Calculations on the (001) surface of Sc5TiIn6 in Immm (6.6 Å film) with PBEsol yield a near-Fermi-level density of states (DOS, window half-width ≈ 0.2 eV) of 1.119 states/eV per atom, a spin polarization near the Fermi level of 12.04 % and a largest on-site spin moment of 1.027 μB. Calculations on Fe3Al in I4/mmm with HISS (remark: doubtful: the run may have ended in a false, metastable or unconverged electronic or spin state) yield a near-Fermi-level density of states (DOS, window half-width ≈ 0.2 eV) of 0.294 states/eV per atom and a spin polarization near the Fermi level of -24.02 %. Calculations on the (11-20) facet of Cu1 In4 Pt2 in No. 166 (4.3 Å thin film) with r2SCAN yield a near-Fermi-level density of states (DOS, window half-width ≈ 0.2 eV) of 0.557 states/eV per atom. Calculations on the (001) facet of beta-LiSn in No. 141 (4.3 Å thin film) with optB88-vdW yield a near-Fermi-level density of states (DOS, window half-width ≈ 0.2 eV) of 0.621 states/eV per atom.